Calculated properties

atomic H on the Si/Ti-terminated Ti5Si3(0001) surface, 2.1 H atoms/nm², most stable site; rev-vdW-DF2; maximum host-atom displacement 0.11 Å; host-lattice distortion energy E_dist 0.08 eV
adsorbate-free CoO(100), reaction Co* + NbCl5(g) → [1 Nb in Co's place, with 3 Cl adsorbed]* + CoCl2(g) at a top Co atom (originally bonded to 5 O), 1.42 nm² cell; RPBE//r2SCAN+rVV10 (remark: not checked against measurements); conversion reaction energy -2.08 eV
gallium zinc oxide (amorphous, 1 Ga per 5 Zn), O atom (bonded to 1 Ga and 3 Zn; 3.46 Å from the defect) at an O vacancy with one H 2.3 Å away (charge -1; as H on metal; the missing O was bonded to 2 Ga and 1 Zn; the metals nearest to the vacant site are Ga at 1.6 Å, Ga at 1.8 Å, Zn at 2.5 Å, Zn at 2.9 Å and Zn at 3.3 Å); LAK on r2SCAN geometries (remark: such values missed their lab check; a learned potential made the glass; metals trap two of the electrons, and in HSE06 such forms are almost never as stable as charge +1; the sign means little, as η is near 1); ¹⁷O quadrupole coupling C_Q (eQV_zz/h) 2.37 MHz
gallium zinc oxide (amorphous, 2 Ga per 1 Zn), Ga atom (bonded to 5 O; 2.40 Å from the defect) at interstitial H (charge +1; as a hydroxyl; nearest metals Ga at 2.4 Å, Zn at 2.5 Å, Ga at 2.6 Å, Ga at 3.0 Å and Ga at 3.1 Å); HSE06 on r2SCAN geometries (remark: such values missed their lab check; a learned potential made the glass); ⁷¹Ga quadrupole coupling constant (C_Q) -19.4 MHz
CuAu-I ordered In0.5Ga0.5As, Te–vacancy defect pair (Te_As–V_As), In and Ga in alternate (001) planes (the real alloy is mostly random), charge 0; r2SCAN (remark: such values missed their lab check; one k-point can split like atoms by about 0.3 eV); initial-state ΔEB(As 3d), defective minus perfect crystal, for a single atom 2.9 Å from the defect centre (lower signed value of 2 site types there) -0.12 eV; As 3d BE shift vs. defect-free bulk in the initial-state approximation (single atom 2.9 Å from the defect centre, higher-valued of 2 environments at this distance) 0.04 eV; initial-state As 3d core-level binding energy shift relative to the pristine crystal for an atom 4.5 Å from the defect center 0.23 eV; initial-state As 3d core-level binding energy shift relative to the pristine crystal for an atom 4.9 Å from the defect center -0.19 eV; initial-state As 3d core-level binding energy shift relative to the pristine crystal for an atom 5.0 Å from the defect center -0.27 eV; initial-state chemical shift of the As 3d binding energy with respect to the defect-free host, averaged over 2 atoms located 5.4 Å from the center of the defect 0.04 eV
bare Au(111) surface, ordered monolayer of the phosphonic acid C2H7O3P (R-PO(OH)2 → RPO3H* + ½ H2, R = ethyl), 3.92 molecules per nm², 2 per cell; rev-vdW-DF2 (remark: without the herringbone reconstruction); avg. no. of bonds to substrate 2 per molecule; mean bond length between adsorbate O and surface Au 2.31 Å
bare TiN (100) substrate, surface Ti atom (bonded to 5 N, and to Cl of the adsorbate; 0.1 Å above the adsorbate-free surface's top heavy atom) beside the adsorbed product of the step TiCl4 → TiCl3* + Cl*, coverage 0.86 per nm²; r2SCAN on r2SCAN+rVV10 geometries (remark: not fully relaxed in its magnetic state; the product may have lower forms); ground-state partial charge on Ti from Bader analysis 1.94 e; net Bader charge of the core-ionized titanium atom, core-hole charge included 1.57 e; site-resolved Ti spin moment in the electronic ground state 0.00 μ_B; on-site spin magnetic moment μs of Ti (XPS final state, with core hole) 0.16 μ_B
cubic ordered ZnSe0.25S0.75 [P-43m, no. 215], Sn atom occupying a Se lattice site (Sn_Se), an ordered alloy; G₀W₀@r2SCAN + r2SCAN relaxation energies (remark: the host's gap may be too narrow; not converged with the cell's size; not checked against measurements); transition level ε(-/2-) measured from the VBM 2.99 eV
clean monoclinic HfO2(001), ordered monolayer of the thiol C11H22S (R-SH → RS* + H*, R = undec-10-enyl, H* on a surface anion), 2.53 molecules per nm², 2 per cell; rev-vdW-DF2 (remark: not checked against measurements; the surface may rebuild to a lower form; includes a rearrangement of the surface); ΔE_rxn per molecule (vs uncoated surface + gas, negative if favourable) -2.31 eV; ΔE_rxn per unit area (vs uncoated surface + gas, negative if exothermic) -5.8 eV/nm²
ZrSiO4 [I41/amd], Y on Zr's site next to Y on Zr's site, in its lowest form at each charge; HSE06 (remark: the spin is unsure; not checked against measurements); transition level ε(0/-) measured from the VBM 0.51 eV; pressure coefficient of ε(0/-1) − EV -2 meV/GPa; pressure coefficient of the depth of the (0/-1) charge transition level below the conduction band edge 30 meV/GPa
the reaction Hf(MeCp)2(NH)* → Hf(MeCp)2N* + H* on Hf/N-terminated HfN(100); RPBE//rev-vdW-DF2 (remark: an adsorbate's ring lies on the surface, and has nearly left its metal); activation energy from the adsorbed reactant 1.81 eV
wurtzite AlN [P63mc], Hf on Al's site next to interstitial H, charge +1, spin 1/2, about Cs symmetry, nucleus: Al with 4 N at 1.88 to 1.90 Å, 3.63 Å from the atom with the most spin; HSE06 (remark: this charge is never the stable one); Voronoi spin population of the atom 0.004 electrons; s-orbital spin population in the atom's PAW sphere 0.001 electrons; p-orbital spin population in the atom's PAW sphere 0.001 electrons; d-projected spin magnetization within the atom's PAW sphere 0.001 electrons
β-Si3N4(0001) with 6.0 NH2 and 6.0 NH per nm², C atom (in a molecule with no bond to the surface; bonded to 2 H, N and C) of intact adsorbed (3-aminopropyl)triethoxysilane, coverage 0.67 per nm²; r2SCAN on r2SCAN+rVV10 geometries; ground-state partial charge on C from Bader analysis 0.41 e; net Bader charge of the core-ionized carbon atom, core-hole charge included -0.72 e; increase in the adsorbate's Bader electron population with the core hole (an overestimate of the charge transfer) 0.08
indium gallium oxide (amorphous, 1 In per 2 Ga), O atom (neighbours Ga at 1.88 Å (which has 4 O), Ga at 1.93 Å (4 O), In at 2.12 Å (6 O); 2.1 Å from the defect) at an O vacancy (charge +2; the missing O was bonded to 3 In and 1 Ga; nearest metals Ga at 2.3 Å, In at 2.3 Å, In at 2.4 Å, In at 2.7 Å and Ga at 2.9 Å), 1 eV broadening, energy scale calibrated to ZnO's measured peak; LAK with a full core hole on r2SCAN geometries (remark: such values missed their lab check; a learned potential made the glass); O K-edge XANES onset energy at σ = 0.25 Mb 532.49 eV; E_centroid (O K-edge XAS, 528–548 eV) 538.55 eV; O K-edge XAS peak position (1st of 2 peaks) 534.2 eV; O K-edge XAS peak position (peak 2 of 2) 538.0 eV
clean W(110) surface, surface W atom (bonded to H and 10 W; level with the adsorbate-free surface's top heavy atom; one of 2 alike) beside the adsorbed product of the step B2H6 → H* + B2H5* (B2H6 dissociates at its B-H bond), coverage 0.88 per nm²; r2SCAN+rVV10 (remark: the product may have lower forms); tungsten–hydrogen bond length 1.92 Å; smallest bond length d(W–W) 2.68 Å; longest W–W bond 3.16 Å
SiH2I2 adsorbed on Si-terminated NbSi2(10-12) precovered with 6.5 Br per nm², 1.53 nm² cell; r2SCAN+rVV10//rev-vdW-DF2 (remark: the same calculation in rev-vdW-DF2 missed its lab check on clean surfaces; the surface itself rearranges); ΔE_ads (negative for stable adsorption) -0.49 eV